DFT results

In experiments on bulk AgCl (rock salt, Fm-3m), the band gap is 3.25 eV (indirect). PBE0@PBE predicts that the (001) face of chlorargyrite (AgCl) (13.6 Å film) has a theoretical band gap of 3.23 eV.
PET-OMat-S (machine-learned potential) gives Co substituting for Mn in MnFe3N4 [I-42m] (1 in 4) a substitution energy of 0.78 eV.
rMGGAC gives TaW₃SSe₇ [Cm] (remark: doubtful: a reported test of magnetic order or of stability may not show what is said of it) a density of states within about 0.4 eV of the Fermi level of 0.242 states/eV per atom.
PBEsol predicts that the point defect Va_{Ni}× (12-fold site) in BaNi₃Ge₂ [P6₃/mmc] (36-atom cell) has a density of states within about 0.4 eV of the Fermi level of 0.622 states/eV per atom.